Relaxed structures from a DFT study of Cd on Al's site at the Sb core of the 30° Shockley partial in AlSb (F-43m)

They can include metastable forms and reference structures, such as a clean host or a free molecule. Learned potentials proposed many of the starting structures, and made any amorphous part.

The defect in the dipole's cell (Al287CdSb288, charge -3), relaxed in r2SCAN:
576
Lattice="23.3494 -21.4254 1.0394 22.1577 21.4254 -0.9375 0 0 17.4789" pbc="T T T"
Sb 13.608 10.237 -0.396
Al 16.148 11.12 -0.26
Al 31.3 11.152 -0.328
Sb 18.731 6.676 -0.21
Sb 26.314 6.672 -0.179
Al 21.256 7.559 -0.176
Al 28.828 7.562 -0.238
Sb 21.232 10.234 -0.19
Sb 28.796 10.231 -0.24
Al 23.756 11.124 -0.184
Sb 16.179 13.805 -0.233
Al 18.718 14.691 -0.155
Al 26.28 14.694 -0.173
Al 26.389 4 -0.118
Sb 23.76 13.798 -0.142
Sb 18.782 17.369 -0.062
Sb 26.305 17.363 -0.085
Al 16.562 0.44 0.036
Al 24.018 0.432 0.033
Al 21.32 18.277 -0.033
Sb 14.116 -0.524 0.118
Al 14.149 -3.193 0.282
Al 29.269 -3.119 0.253
Sb 31.909 -7.552 0.418
Sb 34.462 -3.907 0.415
Al 11.693 -6.855 0.487
Al 34.444 -6.613 0.523
Sb 11.707 -4.232 0.507
Sb 9.141 -7.623 0.65
Al 6.659 -3.148 0.793
Al 37.024 -3.065 0.91
Sb 6.704 -0.473 1.01
Al 4.255 0.468 1.062
Sb 44.857 -0.467 1.167
Al 42.372 0.447 1.232
Sb 4.576 3.134 1.314
Sb 37.188 -0.404 1.365
Al 7.154 3.966 1.436
Sb 7.252 6.665 1.512
Al 37.577 4.081 1.616
Sb 37.621 6.741 1.654
Al 9.804 7.559 1.724
Sb 12.477 3.032 1.781
Sb 35.069 3.261 1.809
Al 32.588 7.623 1.804
Sb 32.573 10.278 1.83
Al 12.342 11.17 1.763
Al 14.957 3.972 1.936
Sb 14.905 6.665 1.878
Sb 30.096 6.68 1.939
Sb 17.429 10.238 1.937
Al 30.159 4.005 2.005
Sb 22.531 6.672 2.017
Al 17.433 7.555 1.96
Al 25.049 7.561 2.007
Sb 25.019 10.233 1.997
Al 19.96 11.123 1.993
Al 27.537 11.124 1.954
Sb 19.977 13.802 2.033
Sb 27.532 13.791 1.993
Sb 10.429 -0.666 2.147
Sb 32.738 -0.452 2.12
Sb 20.089 3.113 2.068
Sb 27.655 3.108 2.071
Al 22.603 3.998 2.081
Al 22.505 14.696 2.052
Sb 22.552 17.37 2.144
Al 25.077 18.281 2.124
Sb 25.305 -0.462 2.222
Al 12.845 0.437 2.243
Al 20.271 0.443 2.224
Al 27.812 0.435 2.183
Sb 17.787 -0.46 2.252
Sb 20.389 -18.299 2.397
Al 22.913 -17.395 2.364
Sb 22.993 -14.718 2.443
Al 22.995 -6.693 2.448
Sb 22.933 -4.019 2.375
Al 17.892 -3.131 2.386
Al 25.453 -3.133 2.381
Al 17.976 -13.808 2.504
Al 25.527 -13.832 2.459
Sb 25.551 -11.151 2.485
Sb 17.982 -11.139 2.53
Al 20.499 -10.252 2.482
Al 28.089 -10.274 2.542
Sb 20.476 -7.579 2.463
Sb 28.076 -7.591 2.505
Al 15.44 -6.719 2.531
Sb 15.403 -4.053 2.474
Sb 30.563 -4.011 2.481
Al 33.089 -3.077 2.533
Al 30.606 -6.689 2.584
Al 35.051 0.722 2.618
Sb 33.159 -11.165 2.679
Al 12.953 -10.319 2.651
Sb 12.954 -7.676 2.662
Sb 35.715 -7.554 2.74
Al 10.432 -3.292 2.66
Al 7.888 -6.732 2.855
Sb 7.895 -4.076 2.938
Al 38.264 -6.702 2.98
Sb 38.32 -4.022 3.071
Al 40.883 -3.146 3.173
Sb 3.024 -0.463 3.229
Al 8.105 0.386 3.172
Al 0.55 0.455 3.294
Sb 41.135 -0.476 3.403
Al 38.643 0.399 3.506
Sb 8.409 3.011 3.573
Sb 38.796 3.1 3.751
Sb 11.076 6.683 3.914
Al 36.37 7.617 3.862
Cd 11.075 3.858 4.033
Al 33.868 4.185 4.006
Sb 33.83 6.822 3.997
Al 13.587 7.569 4.027
Sb 13.627 10.267 3.971
Al 31.312 11.149 4.036
Al 28.833 7.572 4.129
Sb 28.801 10.241 4.128
Al 16.157 11.146 4.11
Sb 16.179 13.829 4.141
Sb 16.266 3.111 4.179
Sb 31.426 3.11 4.177
Al 18.785 3.996 4.231
Al 26.386 3.999 4.249
Sb 18.728 6.675 4.159
Sb 26.321 6.673 4.189
Al 21.252 7.558 4.194
Sb 21.233 10.234 4.179
Al 23.756 11.126 4.186
Sb 23.765 13.799 4.225
Al 18.718 14.702 4.221
Al 26.287 14.699 4.193
Al 31.519 0.413 4.33
Sb 23.879 3.107 4.276
Sb 18.771 17.378 4.322
Sb 26.329 17.368 4.275
Al 21.309 18.281 4.346
Sb 21.535 -0.454 4.422
Sb 29.02 -0.46 4.413
Al 16.491 0.445 4.403
Al 24.036 0.435 4.399
Sb 24.151 -18.293 4.543
Al 21.66 -3.126 4.55
Sb 14.018 -0.471 4.491
Al 19.14 -17.401 4.6
Al 26.7 -17.401 4.565
Sb 26.787 -14.72 4.645
Al 21.736 -13.827 4.637
Sb 24.263 -7.585 4.644
Al 19.211 -6.69 4.649
Sb 19.153 -4.019 4.582
Sb 26.732 -4.027 4.59
Al 14.118 -3.142 4.637
Al 29.256 -3.123 4.632
Sb 19.215 -14.722 4.674
Al 29.344 -13.861 4.731
Sb 29.368 -11.165 4.739
Sb 21.754 -11.149 4.666
Al 16.724 -10.253 4.727
Al 24.282 -10.262 4.667
Sb 16.702 -7.587 4.715
Al 26.792 -6.703 4.674
Sb 14.216 -11.156 4.829
Sb 31.915 -7.559 4.793
Al 11.679 -6.774 4.836
Sb 11.662 -4.133 4.847
Sb 34.48 -3.908 4.781
Al 31.906 -10.259 4.854
Al 34.45 -6.617 4.891
Sb 9.149 -7.619 5.013
Al 6.686 -3.128 5.164
Al 35.11 0.721 5.234
Al 37.063 -3.101 5.261
Sb 6.797 -0.464 5.358
Al 4.328 0.453 5.399
Sb 44.805 -0.462 5.571
Al 42.312 0.445 5.643
Sb 37.42 -0.474 5.718
Sb 4.602 3.121 5.707
Al 7.202 3.914 5.774
Sb 7.267 6.627 5.87
Al 37.603 4.084 5.956
Sb 37.63 6.744 6.025
Sb 35.113 3.237 6.134
Al 9.809 7.551 6.055
Al 12.341 11.167 6.129
Sb 10.316 -0.622 6.189
Sb 14.904 6.66 6.23
Al 32.582 7.641 6.208
Sb 32.57 10.296 6.216
Sb 12.511 2.987 6.31
Al 30.148 4.014 6.342
Sb 30.091 6.689 6.309
Al 17.43 7.554 6.327
Sb 17.431 10.238 6.302
Al 27.539 11.13 6.323
Sb 20.085 3.114 6.437
Sb 27.647 3.111 6.44
Al 14.971 3.966 6.366
Sb 22.533 6.673 6.385
Al 25.051 7.562 6.374
Sb 25.021 10.235 6.366
Al 19.962 11.122 6.362
Sb 19.984 13.8 6.399
Sb 27.538 13.798 6.36
Al 22.512 14.696 6.419
Sb 32.958 -0.392 6.473
Al 22.601 3.998 6.45
Sb 22.567 17.37 6.507
Al 25.094 18.282 6.482
Sb 17.757 -0.452 6.609
Sb 25.274 -0.464 6.612
Al 20.251 0.444 6.589
Al 27.77 0.437 6.583
Al 22.903 -17.397 6.739
Al 12.699 0.357 6.679
Sb 20.376 -18.3 6.772
Sb 22.99 -14.718 6.815
Al 25.526 -13.829 6.829
Sb 20.472 -7.577 6.839
Al 22.991 -6.693 6.822
Sb 15.375 -4.026 6.834
Sb 22.927 -4.019 6.751
Sb 30.589 -3.989 6.846
Al 17.871 -3.122 6.754
Al 25.445 -3.134 6.755
Al 17.982 -13.802 6.873
Sb 17.982 -11.134 6.905
Sb 25.554 -11.148 6.854
Al 28.093 -10.267 6.908
Al 20.499 -10.249 6.856
Sb 28.086 -7.582 6.872
Al 15.426 -6.693 6.897
Al 33.121 -3.042 6.89
Al 12.942 -10.278 7.021
Sb 12.93 -7.625 7.02
Al 30.619 -6.674 6.951
Al 10.403 -3.121 7.009
Sb 33.159 -11.171 7.074
Sb 35.711 -7.555 7.116
Al 7.892 -6.717 7.218
Sb 7.913 -4.067 7.305
Al 38.257 -6.699 7.363
Sb 38.303 -4.016 7.47
Al 40.864 -3.136 7.557
Sb 3.068 -0.462 7.567
Al 8.275 0.346 7.577
Al 0.593 0.453 7.645
Sb 41.047 -0.459 7.827
Al 38.545 0.473 7.966
Sb 8.526 3.031 7.973
Sb 38.78 3.147 8.136
Al 36.366 7.621 8.229
Al 11.11 3.872 8.345
Al 33.866 4.064 8.347
Sb 11.077 6.594 8.276
Sb 13.612 10.239 8.338
Sb 33.855 6.734 8.354
Al 13.604 7.536 8.39
Al 31.303 11.173 8.408
Sb 31.391 3.137 8.534
Sb 18.731 6.678 8.527
Al 28.829 7.571 8.501
Sb 28.8 10.242 8.498
Al 16.15 11.123 8.476
Sb 16.182 13.808 8.507
Al 31.604 0.474 8.616
Sb 16.303 3.106 8.57
Sb 23.876 3.107 8.648
Al 18.809 4 8.615
Al 26.386 4.003 8.621
Sb 26.315 6.676 8.561
Al 21.255 7.561 8.564
Sb 21.236 10.238 8.55
Al 23.76 11.13 8.556
Sb 23.769 13.804 8.595
Al 18.721 14.693 8.586
Al 26.291 14.707 8.559
Sb 26.334 17.377 8.644
Sb 29.098 -0.45 8.745
Sb 18.788 17.37 8.68
Al 21.329 18.277 8.71
Sb 21.496 -0.454 8.801
Al 16.471 0.434 8.777
Al 24.002 0.434 8.781
Sb 24.156 -18.294 8.911
Al 26.7 -17.4 8.927
Al 21.642 -3.126 8.922
Sb 14.001 -0.489 8.88
Al 19.142 -17.397 8.978
Sb 19.216 -14.719 9.045
Sb 26.791 -14.719 9.01
Al 21.738 -13.826 9.009
Sb 21.759 -11.149 9.035
Al 24.286 -10.261 9.035
Sb 24.27 -7.583 9.011
Al 19.195 -6.686 9.02
Al 26.799 -6.698 9.04
Sb 19.131 -4.014 8.953
Sb 26.744 -4.02 8.955
Al 14.105 -3.147 9.026
Al 29.27 -3.118 8.994
Al 29.35 -13.866 9.073
Sb 29.367 -11.169 9.102
Al 16.711 -10.246 9.096
Sb 16.682 -7.577 9.085
Sb 14.197 -11.139 9.2
Al 31.899 -10.251 9.227
Sb 31.909 -7.554 9.168
Al 11.662 -6.718 9.201
Sb 11.625 -4.074 9.194
Sb 34.463 -3.91 9.157
Al 34.444 -6.616 9.265
Sb 9.145 -7.6 9.382
Al 6.694 -3.119 9.52
Al 37.023 -3.067 9.652
Sb 6.804 -0.444 9.706
Al 4.331 0.457 9.757
Sb 44.87 -0.468 9.928
Al 42.382 0.444 9.985
Sb 37.187 -0.406 10.108
Sb 4.629 3.126 10.057
Al 7.223 3.958 10.13
Sb 7.255 6.655 10.237
Al 37.576 4.08 10.355
Sb 37.622 6.741 10.394
Al 9.807 7.521 10.428
Sb 35.068 3.261 10.548
Al 32.589 7.636 10.542
Al 12.344 11.159 10.499
Sb 12.439 3.043 10.607
Sb 14.908 6.667 10.607
Sb 32.571 10.294 10.567
Sb 10.288 -0.59 10.678
Al 14.953 3.98 10.704
Al 30.161 4.012 10.742
Sb 30.098 6.688 10.677
Al 17.439 7.556 10.698
Al 25.048 7.562 10.747
Sb 17.43 10.239 10.675
Sb 25.02 10.234 10.737
Al 19.962 11.126 10.732
Al 27.538 11.13 10.692
Sb 27.534 13.798 10.729
Sb 20.091 3.109 10.818
Sb 27.658 3.111 10.807
Al 22.605 3.996 10.826
Sb 22.529 6.671 10.757
Sb 19.984 13.805 10.772
Al 22.514 14.7 10.79
Sb 32.739 -0.452 10.858
Al 27.814 0.439 10.92
Sb 22.573 17.376 10.883
Al 25.106 18.288 10.854
Sb 17.705 -0.452 11.008
Sb 25.307 -0.461 10.958
Al 12.667 0.383 11.034
Al 20.214 0.436 10.974
Sb 20.391 -18.301 11.14
Al 22.914 -17.398 11.108
Sb 22.933 -4.019 11.111
Al 17.856 -3.121 11.133
Al 25.452 -3.133 11.119
Sb 22.997 -14.72 11.184
Al 17.976 -13.806 11.242
Al 25.531 -13.832 11.196
Sb 25.552 -11.152 11.224
Al 20.499 -10.251 11.22
Sb 20.475 -7.579 11.199
Sb 28.077 -7.593 11.241
Al 22.994 -6.692 11.186
Sb 15.357 -4.026 11.223
Sb 30.563 -4.009 11.222
Sb 17.982 -11.137 11.265
Al 28.089 -10.276 11.272
Al 15.413 -6.691 11.277
Al 30.606 -6.688 11.326
Al 33.089 -3.077 11.272
Sb 33.168 -11.195 11.429
Al 12.928 -10.239 11.393
Sb 12.898 -7.572 11.404
Al 10.384 -3.103 11.384
Al 35.051 0.722 11.356
Sb 35.714 -7.563 11.481
Al 7.887 -6.72 11.588
Al 38.263 -6.707 11.72
Sb 7.907 -4.07 11.667
Sb 38.321 -4.026 11.812
Al 40.885 -3.15 11.913
Al 8.211 0.411 11.904
Sb 3.11 -0.455 11.961
Al 0.612 0.448 12.037
Sb 41.135 -0.48 12.147
Al 38.643 0.396 12.247
Sb 8.486 3.074 12.349
Sb 38.795 3.096 12.488
Al 36.365 7.629 12.59
Al 11.069 3.889 12.698
Al 33.868 4.187 12.743
Sb 11.072 6.604 12.662
Sb 33.829 6.826 12.733
Sb 13.611 10.238 12.713
Al 13.604 7.535 12.77
Al 16.148 11.127 12.849
Al 31.314 11.155 12.776
Sb 16.26 3.1 12.925
Sb 31.427 3.112 12.914
Sb 18.724 6.669 12.9
Sb 26.323 6.675 12.928
Al 21.251 7.555 12.935
Al 28.835 7.577 12.867
Sb 21.232 10.233 12.919
Sb 28.803 10.246 12.866
Al 23.757 11.127 12.925
Sb 16.174 13.814 12.88
Al 26.294 14.704 12.932
Sb 23.888 3.106 13.014
Al 18.787 3.99 12.978
Al 26.393 4.001 12.988
Sb 23.771 13.803 12.965
Al 18.715 14.695 12.96
Sb 26.342 17.378 13.02
Sb 21.532 -0.459 13.145
Sb 29.023 -0.457 13.148
Al 24.035 0.433 13.13
Al 31.521 0.415 13.067
Sb 18.775 17.372 13.06
Al 21.316 18.278 13.08
Al 16.399 0.43 13.183
Sb 24.172 -18.296 13.278
Al 19.138 -17.403 13.337
Al 26.722 -17.404 13.288
Sb 19.148 -4.022 13.31
Sb 26.735 -4.029 13.326
Al 21.656 -3.129 13.284
Sb 13.884 -0.472 13.299
Sb 19.217 -14.724 13.409
Sb 26.792 -14.722 13.381
Al 21.738 -13.828 13.374
Sb 21.756 -11.15 13.402
Al 24.282 -10.262 13.403
Sb 16.698 -7.59 13.44
Sb 24.264 -7.585 13.379
Al 19.207 -6.691 13.382
Al 26.793 -6.705 13.41
Al 14.085 -3.136 13.411
Al 29.255 -3.119 13.369
Al 29.343 -13.851 13.451
Sb 29.366 -11.159 13.471
Sb 14.208 -11.139 13.544
Al 16.722 -10.253 13.459
Sb 31.916 -7.566 13.531
Sb 34.479 -3.911 13.52
Al 31.908 -10.268 13.59
Al 11.633 -6.667 13.606
Al 34.45 -6.62 13.63
Sb 11.576 -3.989 13.617
Sb 9.139 -7.61 13.753
Al 6.712 -3.145 13.893
Al 37.061 -3.103 13.999
Al 35.106 0.722 13.971
Sb 6.912 -0.469 14.081
Al 4.414 0.451 14.149
Sb 44.825 -0.464 14.298
Al 42.326 0.444 14.377
Sb 4.633 3.127 14.434
Sb 37.414 -0.475 14.456
Al 7.206 3.994 14.52
Sb 7.25 6.681 14.614
Al 37.601 4.083 14.688
Sb 37.63 6.743 14.748
Al 9.806 7.53 14.819
Sb 35.111 3.238 14.871
Al 32.582 7.638 14.947
Al 12.343 11.163 14.873
Sb 12.391 3.03 14.956
Sb 14.894 6.648 14.986
Sb 30.091 6.688 15.047
Sb 17.424 10.228 15.043
Sb 32.569 10.292 14.954
Al 14.936 3.954 15.077
Al 30.151 4.013 15.081
Sb 22.533 6.67 15.124
Al 17.43 7.543 15.071
Al 25.051 7.559 15.113
Sb 25.018 10.231 15.105
Al 19.958 11.117 15.101
Al 27.536 11.12 15.064
Sb 19.981 13.795 15.138
Sb 27.525 13.787 15.106
Sb 32.956 -0.391 15.211
Sb 20.1 3.108 15.17
Sb 27.65 3.11 15.18
Al 22.612 3.996 15.187
Al 22.51 14.694 15.157
Sb 22.566 17.37 15.246
Al 25.094 18.284 15.222
Sb 17.771 -0.465 15.327
Sb 25.279 -0.466 15.341
Al 20.263 0.438 15.313
Al 27.773 0.437 15.318
Sb 20.378 -18.301 15.506
Al 22.906 -17.398 15.467
Sb 22.931 -4.022 15.483
Al 17.88 -3.134 15.489
Al 25.448 -3.137 15.491
Al 12.647 0.4 15.54
Sb 22.992 -14.719 15.551
Al 17.983 -13.806 15.607
Al 25.527 -13.827 15.564
Sb 17.984 -11.138 15.635
Sb 25.552 -11.146 15.591
Al 20.501 -10.252 15.59
Al 28.091 -10.267 15.645
Sb 20.475 -7.581 15.569
Sb 28.085 -7.581 15.61
Al 15.433 -6.718 15.631
Al 22.993 -6.695 15.557
Sb 15.388 -4.055 15.561
Sb 30.588 -3.987 15.582
Al 33.12 -3.042 15.628
Al 12.94 -10.284 15.742
Sb 12.928 -7.63 15.73
Al 30.618 -6.672 15.685
Sb 33.167 -11.189 15.803
Sb 35.71 -7.56 15.854
Al 10.39 -3.25 15.93
Al 7.882 -6.75 15.964
Al 38.257 -6.703 16.101
Sb 7.876 -4.097 16.065
Sb 38.302 -4.019 16.207
Al 40.863 -3.137 16.292
Sb 3.094 -0.458 16.297
Al 0.607 0.452 16.371
Al 8.003 0.461 16.37
Sb 10.382 -0.661 16.63
Sb 41.044 -0.459 16.554
Al 38.543 0.476 16.698
Sb 8.46 3.1 16.73
Sb 38.779 3.151 16.871
Sb 11.062 6.602 17.046
Al 36.37 7.604 16.956
Al 11.08 3.883 17.089
Al 33.865 4.059 17.087
Sb 33.855 6.728 17.092
Al 13.597 7.533 17.149
Sb 16.301 3.103 17.279
Sb 31.39 3.135 17.274
Al 18.811 3.999 17.332
Al 31.603 0.472 17.355
Sb 23.88 3.105 17.387
Sb 21.519 -0.459 17.523
Sb 29.096 -0.451 17.485
Sb 24.153 -18.294 17.638
Al 19.142 -17.396 17.713
Al 26.693 -17.396 17.65
Sb 26.788 -14.716 17.747
Al 21.737 -13.826 17.745
Sb 24.269 -7.583 17.75
Sb 19.149 -4.025 17.682
Sb 26.743 -4.022 17.694
Al 21.656 -3.129 17.655
Sb 19.215 -14.718 17.782
Al 29.34 -13.849 17.839
Sb 29.363 -11.157 17.844
Sb 21.758 -11.148 17.773
Al 16.718 -10.263 17.83
Al 24.285 -10.261 17.775
Sb 16.697 -7.597 17.814
Al 19.206 -6.696 17.753
Al 26.799 -6.7 17.78
Sb 14.205 -11.161 17.914
Al 31.899 -10.248 17.955
